a photovoltaic cell's simulation (drift-diffusion, with HSE06's gap and AMSET on r2SCAN's bands) run on MgSnN2 (Pna21), light: 520, lifetime: 1, gap: HSE06, bands: semilocal finished: laser power converter efficiency at a wavelength of 520 nm = 59.4 %, open-circuit voltage under 520 nm laser illumination = 1.79 V, I_sc per watt of incident laser power at 520 nm = 391 mA/W, PV cell fill factor under monochromatic laser light at 520 nm = 85 %
a photovoltaic cell's simulation (drift-diffusion from r2SCAN+rVV10 and HSE06, with an input set by hand) run on Te2S4 (C2/m, No. 12), light: 520, lifetime: 1, gap: HSE06, bands: semilocal, shift: -0.15 (remark: with an input set by hand) finished: laser power converter efficiency at a wavelength of 520 nm = 46.7 %, open-circuit voltage under 520 nm laser illumination = 1.36 V, I_sc per watt of incident laser power at 520 nm = 413 mA/W, PV cell fill factor under monochromatic laser light at 520 nm = 83 %
a photovoltaic cell's simulation (drift-diffusion, with HSE06's gap and AMSET on r2SCAN's bands) run on Bi2AcNa3Se4S2 (C2/m, No. 12), light: 520, lifetime: 1, gap: HSE06, bands: semilocal finished: laser power converter efficiency at a wavelength of 520 nm = 40.4 %, open-circuit voltage under 520 nm laser illumination = 1.49 V, I_sc per watt of incident laser power at 520 nm = 364 mA/W, PV cell fill factor under monochromatic laser light at 520 nm = 74 %
a photovoltaic cell's simulation (drift-diffusion, with HSE06's gap and AMSET on r2SCAN's bands) run on Zn2GeSe4 (I-4, No. 82), light: 520, lifetime: 1, gap: HSE06, bands: semilocal finished: laser power converter efficiency at a wavelength of 520 nm = 53.2 %, open-circuit voltage under 520 nm laser illumination = 1.52 V, I_sc per watt of incident laser power at 520 nm = 405 mA/W, PV cell fill factor under monochromatic laser light at 520 nm = 87 %
a photovoltaic cell's simulation (drift-diffusion, with G0W0's gap and AMSET on r2SCAN's bands) run on Ga2LiAsSe2 (I-4m2, No. 119), light: 520, lifetime: 1, gap: G0W0, bands: semilocal finished: laser power converter efficiency at a wavelength of 520 nm = 54.9 %, open-circuit voltage under 520 nm laser illumination = 1.62 V, I_sc per watt of incident laser power at 520 nm = 401 mA/W, PV cell fill factor under monochromatic laser light at 520 nm = 84 %
a photovoltaic cell's simulation (drift-diffusion, with HSE06's gap and AMSET on r2SCAN's bands) run on ordered ZnSe0.875S0.125 (P-42m, No. 111) finished: laser power converter efficiency at a wavelength of 520 nm = 61.6 %, PV cell fill factor under monochromatic laser light at 520 nm = 84 %, I_sc per watt of incident laser power at 520 nm = 394 mA/W, open-circuit voltage under 520 nm laser illumination = 1.86 V
a photovoltaic cell's simulation (drift-diffusion, with HSE06's gap and AMSET on r2SCAN's bands) run on Bi2LaK3Se6 (C2/m, No. 12), light: 520, lifetime: 1, gap: HSE06, bands: semilocal finished: laser power converter efficiency at a wavelength of 520 nm = 13.5 %, open-circuit voltage under 520 nm laser illumination = 1.42 V, I_sc per watt of incident laser power at 520 nm = 165 mA/W, PV cell fill factor under monochromatic laser light at 520 nm = 57 %
a photovoltaic cell's simulation (drift-diffusion, with G0W0's gap and AMSET on r2SCAN's bands) run on ordered Mg0.2Zn0.8Te (R3m, No. 160), light: 520, lifetime: 1, gap: G0W0, bands: semilocal finished: laser power converter efficiency at a wavelength of 520 nm = 0.00 %
a photovoltaic cell's simulation (drift-diffusion, with HSE06's gap and AMSET on r2SCAN's bands) run on chalcopyrite copper aluminum telluride, light: 520, lifetime: 1, gap: HSE06, bands: semilocal finished: laser power converter efficiency at a wavelength of 520 nm = 57.9 %, open-circuit voltage under 520 nm laser illumination = 1.61 V, I_sc per watt of incident laser power at 520 nm = 413 mA/W, PV cell fill factor under monochromatic laser light at 520 nm = 87 %
a photovoltaic cell's simulation (drift-diffusion, with HSE06's gap and AMSET on r2SCAN's bands) run on Bi3SbTe6 (P2_1/m, No. 11) finished: laser power converter efficiency at a wavelength of 520 nm = 2.9 %, PV cell fill factor under monochromatic laser light at 520 nm = 48 %, I_sc per watt of incident laser power at 520 nm = 418 mA/W, open-circuit voltage under 520 nm laser illumination = 0.15 V
a photovoltaic cell's simulation (drift-diffusion, with HSE06's gap and AMSET on r2SCAN's bands) run on MgZnTe2 (P-4m2), light: 520, lifetime: 1, gap: HSE06, bands: semilocal finished: laser power converter efficiency at a wavelength of 520 nm = 59.3 %, open-circuit voltage under 520 nm laser illumination = 1.75 V, I_sc per watt of incident laser power at 520 nm = 405 mA/W, PV cell fill factor under monochromatic laser light at 520 nm = 84 %